BeSO₄ (beryllium sulphate) (space group R-3) (scheme: MBD-FI, parts: layers) was studied in HSE06+TS (on r2SCAN+rVV10's structures), where its exfoliation energy in HSE06+TS equals 15.6 meV/Å².

Sr₂NiO₄ (space group I4/mmm) was studied in r2SCAN+U, where its calculated band gap equals 0.00 eV.

InPSe₂S₂ (space group P2₁) was studied in HSE06+D3, where its volume equals 24.8 Å³/atom.

Within r2SCAN+rVV10, PdGe4O4 (space group F-43m) is found to have a net magnetic moment of 0.00 μB/atom.

Within r2SCAN, LaPt₄Au (space group F-43m) is found to have a net magnetic moment of 0.00 μB/atom.

SrO (strontia) (space group R-3m) was studied in r2SCAN, where its density equals 5.05 g/cm³, its energy above competing phases equals 63 meV/atom and its cohesive energy equals 5.23 eV/atom. In the lab, SrO (Fm-3m) shows a density of 5.009 g/cm³ (298 K) and a cohesive energy of 240 kcal/mol.

AgNb3O8 (space group C2/c) was studied in r2SCAN, where its net magnetic moment equals 0.00 μB/atom.

A neutral missing O atom (v_O) in Sr₆MgFe₂WO₁₄ (space group C2) (in the oxygen-rich limit) was studied in r2SCAN+U, where its formation energy equals 0.95 eV.

Ni₃Be₂ (space group I4/mmm) was studied in r2SCAN, where its net magnetic moment equals 0.00 μB/atom.

NaBiS₂ (sodium bismuth sulfide) (space group C2/c) was studied in r2SCANh, where its net magnetic moment equals 0.00 μB/atom.

Within the study of doping limits (r2SCAN+rVV10, against HSE06's band edges), NaMg2GaTe4 (space group Pmn21) is found to have a p-type doping limit above the valence-band top of 0.90 eV, a n-type doping limit below the conduction-band bottom of 1.05 eV and a lower doping limit of 0.90 eV.

Li₃Co₃TaO₇ (space group R3) was studied in HSE06, where its largest atomic moment equals 2.58 μB, its magnetisation equals 0.00 T and its lead of parallel spins over the best other order equals -17 meV per magnetic atom.

Within r2SCAN0, MnAl₇Nb₈O₃₁F (space group Pm) (remark: the magnetic order is undecided) is found to have a largest atomic moment of 4.00 μB.

Ca₈Gd₁₅AuO₃₂ (space group C2/m) was studied in r2SCAN, where its calculated band gap equals 1.85 eV.

Within r2SCAN+rVV10, Ra₂Ba₂O(O₂)₃ (space group P2/m) is found to have a formation energy of -2.21 eV/atom.

Ag10Tc(PO4)4F (space group I-4) was studied in r2SCAN, where its density equals 5.92 g/cm³, its energy above competing phases equals 98 meV/atom and its cohesive energy equals 4.26 eV/atom.